Computed values

strontium silver silicide (SrAg2Si2) (space group I4/mmm), (1 0 3) slab; PBE; surface energy per unit area 0.89 J/m²
Sr-Ga-Al compound Sr2Ga3Al (space group P-6m2), (0001) slab; r2SCAN; surface energy per unit area 1.05 J/m²